First-principles data

| Crystal | Symmetry | System | Theory | Lattice constant a [Å] | Lattice constant b [Å] | Lattice constant c [Å] | Density [g/cm³] | Mean distance to the nearest neighbour [Å] | Shortest distance from Se to its first shell of neighbours [Å] |
|---|---|---|---|---|---|---|---|---|---|
| monoclinic FeSeO | P2_1/c, #14 | (100) biaxial strain, ε = +1.2% | HSE06 | 5.315 | 5.300 | 5.414 | 6.764 | 1.909 | 1.848 |